Task: estimate the PBEsol ΔSCF on r²SCAN+rVV10 geometries result for a Si atom (in C3H9Si; bonded to 3 C, and to 3 Ta of the surface) of the adsorbed product of the step SiHMe3 → SiMe3* + H* on bare Ta(110) (coverage 0.81 per nm²) (remark: not checked against measurements; the product may have lower forms).
Answer: core-level Si 2p3/2 binding-energy shift (relative to Si bonded to H and 3 C in gaseous SiHMe3, after adding the adsorbate-free surface's work function) -1.23 eV

Task: estimate the PBEsol ΔSCF on r²SCAN+rVV10 geometries result for a Si atom (in H8NSi3; bonded to 2 H and N, and to O of the surface; Si-N 1.80 Å, Si-surface O 1.60 Å) of reacted trisilylamine (split into H8NSi3 (on O and Zn) and H (on Zn)) on ZnO(0001) (wurtzite, hydroxylated, 5.6 bridging OH/nm²) (θ = 0.92 nm⁻²) (remark: not checked against measurements; the slab has an unscreened polarization field; other products may be lower).
Answer: Si 2p3/2 binding energy shift relative to Si bonded to 3 H and N in gas-phase SiH3(NSi2H6) -2.70 eV

Task: estimate the HSE06 ΔSCF on r²SCAN+rVV10 geometries result for a Si atom (in SiH4, which has no bond to the surface; bonded to 4 H) of reacted Si2H6 (split into H4Si (with no bond to the surface) and FH2Si (with F from the slab, on Si)) on Si(100)-(2×1):F with F–Si–Si–F dimers (θ = 0.85 nm⁻²) (remark: not checked against measurements; other products may be lower).
Answer: BE(Si 2p3/2) − BE(Si 2p3/2, Si bonded to 3 H and Si in Si2H6 gas) -0.03 eV

Q: What does r²SCAN ΔSCF on r²SCAN+rVV10 geometries give for a Si atom (in a molecule with no bond to the surface; bonded to 2 H and 2 N) of intact adsorbed SiH2(NHtBu)2 on Si3N4(0001) (β phase, NH2: 6.0 nm⁻², NH: 6.0 nm⁻²) (θ = 0.67 nm⁻²) (remark: not checked against measurements)?
A: The core-level Si 2p3/2 binding-energy shift (relative to Si bonded to 2 H and 2 N in gaseous SiH2(NHtBu)2) is -1.11 eV, the initial-state part of the Si 2p3/2 shift (relative to Si bonded to 2 H and 2 N in gaseous SiH2(NHtBu)2) is -0.26 eV and the final-state (screening) part of the Si 2p3/2 shift (relative to Si bonded to 2 H and 2 N in gaseous SiH2(NHtBu)2) is -0.85 eV.

Task: estimate the RPBE ΔSCF on r²SCAN+rVV10 geometries result for a Si atom (in Cl3Si; bonded to 3 Cl, and to Pt of the surface) of reacted SiHCl3 (split into Cl3Si (on Pt) and H (on Pt)) on clean (111) surface of platinum (θ = 0.94 nm⁻²) (remark: not checked against measurements; other products may be lower).
Answer: work-function-corrected Si 2p3/2 binding-energy shift (φ of the adsorbate-free surface added) relative to Si coordinated by H and 3 Cl in the free SiHCl3 molecule -2.43 eV

Task: estimate the RPBE ΔSCF on r²SCAN+rVV10 geometries result for a Si atom (in Cl3Si; bonded to 3 Cl, and to 3 Pd of the surface) of reacted SiCl4 (split into Cl3Si (on Pd) and Cl (on Pd)) on clean (111) surface of palladium (θ = 0.95 nm⁻²) (remark: not checked against measurements; other products may be lower).
Answer: XPS chemical shift of Si 2p3/2 vs. Si bonded to 4 Cl in SiCl4(g) (adsorbate-free surface work function added) -3.79 eV

Task: estimate the r²SCAN ΔSCF on r²SCAN+rVV10 geometries result for a Si atom (bonded to 3 O and C) of intact adsorbed SiPh(OMe)3 on a-Al2O3 functionalized with OH at 7.2 groups/nm² (θ = 0.45 nm⁻²) (remark: not checked against measurements; one small patch, and a learned potential made the glass; the surface is metastable, as it has a lower form).
Answer: ΔBE(Si 2p3/2) referenced to Si with 3 O neighbors and one C neighbor in gaseous SiPh(OMe)3 0.71 eV, initial-state part of the Si 2p3/2 shift (relative to Si bonded to 3 O and C in gaseous SiPh(OMe)3) 1.44 eV and final-state (screening) part of the Si 2p3/2 shift (relative to Si bonded to 3 O and C in gaseous SiPh(OMe)3) -0.73 eV

Q: What does r²SCAN ΔSCF on r²SCAN+rVV10 geometries give for a Si atom (bonded to 4 Cl, and to 2 N of the surface) of intact adsorbed SiCl4 on NH2/H-terminated AlN(10-10) (one NH2 on each top-layer Al, one H on each top-layer N) (θ = 1.08 nm⁻²) (remark: not checked against measurements)?
A: The Si 2p3/2 CLS relative to Si coordinated to 4 Cl in an isolated SiCl4 molecule is -3.50 eV, the ΔBE_initial(Si 2p3/2) vs. Si bonded to 4 Cl in SiCl4(g) is -2.06 eV and the final-state contribution to the Si 2p3/2 core-level shift relative to Si bonded to 4 Cl in gas-phase SiCl4 is -1.44 eV.

Task: estimate the RPBE ΔSCF on r²SCAN+rVV10 geometries result for a Si atom (bonded to Ti of the surface) of intact adsorbed SiI4 on clean (100) surface of TiN (θ = 0.86 nm⁻²) (remark: not checked against measurements; partly dissociated, with a bond stretched by over 18%; at best metastable, as a reacted form is lower).
Answer: XPS chemical shift of Si 2p3/2 vs. Si bonded to 4 I in SiI4(g) (adsorbate-free surface work function added) -6.38 eV

Q: What does RPBE ΔSCF on r²SCAN+rVV10 geometries give for a Si atom (in SiH; bonded to H, and to N and 2 Ta of the surface) of reacted SiH3 (split into SiH (on N and Ta) and 2 × H (on Ta)) on distorted, bare (100) slab of cubic TaN (θ = 0.65 nm⁻²) (remark: not checked against measurements; the thin slab distorts; the surface is metastable, as it has a lower form; the slab is probably too thin, so it may be 0.4 eV off; other products may be lower)?
A: The XPS chemical shift of Si 2p3/2 vs. Si bonded to 4 H in SiH4(g) (adsorbate-free surface work function added) is -4.25 eV.

Q: What does PBEsol ΔSCF on r²SCAN+rVV10 geometries give for a Si atom (in Cl4Si2; bonded to 3 Cl and Si) of reacted Si2Cl6 (split into Cl4Si2 (on O) and 2 × Cl (on Hf)) on hydroxylated m-HfO2(-111) with 2.3 terminal OH, 2.3 bridging OH and 2.3 H2O per nm² (θ = 0.76 nm⁻²) (remark: not checked against measurements; other products may be lower)?
A: The BE(Si 2p3/2) − BE(Si 2p3/2, Si bonded to 3 Cl and Si in Si2Cl6 gas) is -1.79 eV.

Task: estimate the r²SCAN ΔSCF on r²SCAN+rVV10 geometries result for a Si atom (in C3H9Si; bonded to 3 C, and to As of the surface) of the adsorbed product of the step SiMe3(NMe2) → SiMe3* + NMe2* on clean (110) surface of InAs (θ = 0.64 nm⁻²) (remark: not checked against measurements; the product may have lower forms).
Answer: Si 2p3/2 CLS (reference: Si bonded to N and 3 C in SiMe3(NMe2) vapor) -0.90 eV, Si 2p3/2 initial-state CLS relative to the Si bonded to N and 3 C in the free SiMe3(NMe2) molecule 1.11 eV and final-state part of the Si 2p3/2 XPS binding-energy shift relative to Si bonded to N and 3 C in isolated SiMe3(NMe2) -2.01 eV

Task: estimate the RPBE ΔSCF on r²SCAN+rVV10 geometries result for a Si atom (in Cl3Si; bonded to 3 Cl, and to Al of the surface) of the adsorbed product of the step SiCl4 → SiCl3* + Cl* on clean (111) surface of aluminum (θ = 0.91 nm⁻²) (remark: not checked against measurements; the product may have lower forms).
Answer: XPS chemical shift of Si 2p3/2 vs. Si bonded to 4 Cl in SiCl4(g) (adsorbate-free surface work function added) -4.49 eV

Q: What does PBEsol ΔSCF on r²SCAN+rVV10 geometries give for a Si atom (bonded to 2 H and 2 N, and to O of the surface) of intact adsorbed SiH2(NHtBu)2 on a-InGaZnO4 functionalized with OH at 6.9 groups/nm² (θ = 0.43 nm⁻²) (remark: not checked against measurements; one small patch, and a learned potential made the glass; the surface is metastable, as it has a lower form; a bond of the surface opens)?
A: The core-level Si 2p3/2 binding-energy shift (relative to Si bonded to 2 H and 2 N in gaseous SiH2(NHtBu)2) is -0.83 eV.

Task: estimate the PBEsol ΔSCF on r²SCAN+rVV10 geometries result for a Si atom (bonded to 3 H and Cl, and to Ti of the surface) of intact adsorbed SiH3Cl on bare C54-TiSi2(001) (coverage 0.64 per nm²) (remark: not checked against measurements; the thin slab distorts; the surface is metastable, as it has a lower form; at best metastable, as a reacted form is lower).
Answer: ΔBE(Si 2p3/2) vs. Si bonded to 3 H and Cl in SiH3Cl(g) (adsorbate-free surface work function added) -3.70 eV

Q: What does r²SCAN ΔSCF on r²SCAN+rVV10 geometries give for a Si atom (bonded to 2 H and 2 N) of intact adsorbed SiH2(NHtBu)2 on (0001) face of ruthenium with 25% of its hcp hollows filled by oxygen in a 2×2 superstructure (θ = 0.57 nm⁻²) (remark: not checked against measurements; at best metastable, as a reacted form is lower)?
A: The core-level Si 2p3/2 binding-energy shift (relative to Si bonded to 2 H and 2 N in gaseous SiH2(NHtBu)2, after adding the adsorbate-free surface's work function) is -0.30 eV, the initial-state part of the Si 2p3/2 shift (relative to Si bonded to 2 H and 2 N in gaseous SiH2(NHtBu)2, after adding the adsorbate-free surface's work function) is 1.91 eV and the final-state (screening) part of the Si 2p3/2 shift (relative to Si bonded to 2 H and 2 N in gaseous SiH2(NHtBu)2, after adding the adsorbate-free surface's work function) is -2.21 eV.